1. the aqueous conversion of [Mn(NO3)(OH)(H2O)4] (octahedral, sextet, ligand bound by 1 O) to [Mn(NO3)(OH)(H2O)3] (octahedral, sextet, ligand bound by 2 O), balanced by liquid water; ligand, in any protonation state: nitrate: PBE0-D3(BJ)/SMD//B3LYP-D4 with no outer waters (remark: not checked against measurements) standard Gibbs free energy change at 25 °C -5.4 kJ/mol
2. a-InGaZnO4 (cooling rate 3 K/ps), In atom (neighbours O at 2.14, 2.18, 2.19, 2.23, 2.24 and 2.35 Å; nearest metal Ga at 2.96 Å; 4.55 Å from the defect) at interstitial H (charge 0; as H on metal; nearest metals Zn at 1.8 Å, Zn at 1.9 Å, In at 2.5 Å, Ga at 2.8 Å and Zn at 3.4 Å): r2SCAN (remark: a learned potential made the glass; the structure isn't a minimum in HSE06; this form is never the stable one in HSE06) integrated s spin density within the atom's PAW sphere -0.001 electrons, p spin population ρ_p inside the atom's PAW sphere 0.000 electrons, l = 2 spin population in the atom's PAW augmentation sphere 0.001 electrons
3. substitutional N at the O site in a-InGaZnO with In:Ga:Zn = 3:2:1, charge 0, with N bonded to Ga at 1.86 Å, Zn at 1.87 Å, In at 2.16 Å: r2SCAN (remark: a learned potential made the glass) Bader charge on that N atom -1.15 e
4. (2×2)-O_hcp/Ru(0001) at θ_O = 0.25, surface O atom (bonded to 3 Ru, and to Si of the adsorbate; 0.2 Å above the adsorbate-free surface's top heavy atom) beside reacted SiHMe3 (split into C3H9Si (on O) and H (on Ru)), at a coverage of 0.99/nm²: r²SCAN ΔSCF on r²SCAN+rVV10 geometries (remark: its lab check passed, but had no case like this; other products may be lower) O 1s binding energy (referenced to the Fermi level, calibrated to one measured line) 531.22 eV
5. amorphous In-Ga-Zn oxide (In:Ga:Zn = 1:1:4), O atom (bonded to 4 Zn at 1.98 to 2.05 Å), defect-free, quenched sample 4: r²SCAN with semicore states (remark: such values missed their lab check; a learned potential made the glass) C_Q(¹⁷O) 2.05 MHz
6. sigma-9 (114)[1-10] symmetric tilt grain boundary in bcc W containing Ni, solute coverage of one atom per 0.85 nm²: PBEsol (remark: only its sign in r2SCAN was checked against measurements) change in ideal work of separation per segregant atom, Rice-Wang thermodynamic model, segregant at its most favourable site on either fracture surface (negative if embrittling) -0.45 eV
7. GaN (wurtzite), B content 16.7% of cation sites, (0001) layer biaxially strained by -1%, one quasi-random Ga40B8N48 structure, one polar domain: LDA (remark: not checked against measurements; functionals disagree widely) stress-form piezoelectric constant (e33) -0.35 C/m²
8. gas-phase dissociative electron attachment e⁻ + ZnMe(CH2SiMe3) → Zn(CH2SiMe3)⁻ + CH3: B2GP-PLYP-D3(BJ)//ωB97X-D3(BJ) (remark: not checked against measurements) reaction threshold energy from thermochemistry at 0 K 2.01 eV
9. rearranged form of amorphous Si3N4 with F and NH, after replacing 2.6 N per nm² by 3 F each, in-plane supercell area: 1.16 nm2: r²SCAN+rVV10 (remark: a rebuilt layer, which a real surface needn't reach; from a provisional projection; one patch of a glass that a learned potential made) initial mean ICOHP of intact Si–N backbonds, surface Si later bonded to 1 added F -7.90 eV, final-state average ICOHP of the unbroken back bonds to N of surface Si atoms having 1 added F neighbors -8.41 eV
10. RuAl [Pm-3m, cubic], freestanding (100) thin film (t = 1.04 nm), 7-atomic-layer slab, Al termination on both surfaces, ordered Cl overlayer adsorbed on the upper one at a coverage of 5.6 atoms/nm², 300 K, current ∥ [010], atomic-sphere projection: r2SCAN relative contribution of adsorbed chlorine to the ballistic conductance 0.9 %, fraction of the ballistic conductance carried by layer 1 from the top (Al) 1.3 %, fraction of the ballistic conductance carried by layer 2 from the top (Ru) 35.4 %, fraction of the ballistic conductance carried by layer 3 from the top (Al) 1.1 %, fraction of the ballistic conductance carried by layer 4 from the top (Ru) 41.5 %, fraction of the ballistic conductance carried by layer 5 from the top (Al) 0.9 %
11. PF3 adsorbed on the Co (0001) facet: rev-vdW-DF2 (remark: this method missed its lab check on binding energies) free energy of adsorption with harmonic vibrational contributions at 200 °C and 10 Pa -0.23 eV, free energy of adsorption with harmonic vibrational contributions at 300 °C and 10 Pa 0.02 eV, free energy of adsorption with harmonic vibrational contributions at 400 °C and 10 Pa 0.26 eV
12. vacancy-compensated Al-doped ZrO2 in the antipolar Pbca structure, 6.25% Al on cation sites, 1.56% V_O on O sites, film constrained in plane to the (001) net of the polar phase, biaxially strained by -2%, own lowest-energy orientation, alloy modeled by one Zr30Al2O63 SQS: PBEsol (remark: not checked against measurements) total energy relative to the ferroelectric orthorhombic (Pca2_1) film -17.0 meV per formula unit
13. gas-phase ion-pair formation e⁻ + InMe(NHtBu) → InMe⁻ + NHtBu⁺ (rearranged) + e⁻: ωB97M-V//ωB97X-D3(BJ) (remark: not checked against measurements) reaction threshold energy from thermochemistry at 0 K 6.18 eV
14. elementary step H2* → 2H* on Rh(211) with a H precoverage of 15.0 × 10¹⁴ atoms/cm², periodic surface cell of 1.07 square nanometres: harmonic transition-state theory on RPBE//rev-vdW-DF2 (remark: getting through the layer probably has a higher barrier) log10(k_rev/s⁻¹) at 300 °C, per site at unit coverages 8.7, common logarithm of the reaction probability per surface collision from the gas phase at 300 °C, layer blocking not included -3.1
15. HCl on GaN(0001), top Ga atoms three-quarters NH2-terminated and one-quarter NH3-terminated, molecular adsorption, coverage 0.95 nm⁻²: RPA+rSE@PBEsol//r²SCAN+rVV10 (remark: not checked against measurements; the slab has an unscreened polarization field; at best metastable, as a reacted form is lower in r2SCAN+rVV10) adsorption energy, defined as E(adsorbate/surface) − E(surface) − E(free adsorbate) -0.13 eV
16. dissociative electron ionisation of an isolated WSF molecule into WF⁺, atomic sulfur and 2 outgoing electrons: ωB97M-V//ωB97X-D3(BJ) (remark: not checked against measurements) reaction threshold energy from thermochemistry at 0 K 13.56 eV